Computed values

| formula | case | theory | remark | result |
|---|---|---|---|---|
| (2×1)-reconstructed Si(100) surface with each dimer atom capped by one Cl | F atom (in F2S, which has no bond to the surface; bonded to S; one of 2 alike) of reacted SF4 (split into F2S (with no bond to the surface) and 2 × F (on Si)), θ = 0.85 nm⁻² | HSE06 ΔSCF on r2SCAN+rVV10 geometries | not checked against measurements; other products may be lower; less sure, as electrons probably drifted into a level that the hole pulls down | E_B(F 1s) minus mean E_B of the 4 F bonded to S in gaseous SF₄ -1.95 eV |
| hydroxylated hexagonal La₂O₃(0001) (10.0 OH/nm²) | F atom (bonded to 3 La of the surface) of reacted ClF3 (split into ClF2 (on La) and F (on La)), θ = 0.83 nm⁻² | HSE06 ΔSCF on r2SCAN+rVV10 geometries | not checked against measurements; one of several forms of this termination; the surface is metastable, as it has a lower form; other products may be lower; a little less sure, as it converged slowly | E_B(F 1s) minus mean E_B of the 3 F bonded to Cl in gaseous ClF₃ -5.71 eV |